Simulation summary

1. the gas-phase protolysis SiH2Cl2 + (CH3)3CNH2 → SiHCl2NHC(CH3)3 + H2: PBE0-D3(BJ)//ωB97X-D3(BJ) (remark: the same calculation in ωB97M-V missed its lab check on activation energies) activation enthalpy ΔH‡ at 298 K for the singlet pathway from isolated reactants 113.8 kJ/mol
2. exchange reaction SiH(CH3)3(g) + AlCl3(g) → SiHCl(CH3)2(g) + Al(CH3)Cl2(g): r²SCAN-D4//ωB97X-D3(BJ) (remark: not checked against measurements) activation enthalpy ΔH‡ at 298 K for the singlet pathway from isolated reactants 101.4 kJ/mol
3. the gas-phase abstraction Ir(acac)(CO)2 + CH3 → Ir(CH3C(O)CHC(CH2)O)(CO)2 + CH4, acac: acetylacetonate: PBE0-D3(BJ)//ωB97X-D3(BJ) (remark: the same calculation in ωB97M-V missed its lab check on activation energies) enthalpy of activation at 298 K (doublet pathway, from separated reactants) 21.8 kJ/mol
4. gas-phase reaction BMe2(NMe2) → BHMe2 + MeN=CH2: ωB97M-V//PBE0-D3(BJ) (remark: not checked against measurements) ΔH‡ (298 K), one step 246.6 kJ/mol, activation Gibbs energy ΔG‡ at 298 K and 1 bar for a single step 249 kJ/mol, activation Gibbs energy ΔG‡ at 500 K and 1 bar for a single step 249 kJ/mol, activation Gibbs energy ΔG‡ at 700 K and 1 bar for a single step 249 kJ/mol